DFT results

Compound & Space group & Case & Theory & Remark & Lattice thermal conductivity (LTC) at T = 200 K [W m⁻¹ K⁻¹] & Lattice thermal conductivity (LTC) at T = 400 K [W m⁻¹ K⁻¹] & Lattice thermal conductivity (LTC) at T = 600 K [W m⁻¹ K⁻¹] \\
\hline
MgO & Fm$\bar{3}$m & S$_\text{O}$ defect, electrically neutral, 1x10^20 defects/cc & r2SCAN + T-matrix and Boltzmann transport & this method missed its lab check & 64.4 & 32.0 & 21.1 \\
zincite (ZnO) & - & Li$_\text{Zn}$ defect, direction-averaged, q = -1, n$_{def}$ = 1e20 cm⁻³, carrier-phonon scattering not included & PBEsol (partly with r2SCAN force constants) + T-matrix and Boltzmann transport & the same calculation in r2SCAN missed its lab check on dopants that give free carriers; the defect's scattering is probably a little low & 60.4 & 27.6 & 17.0 \\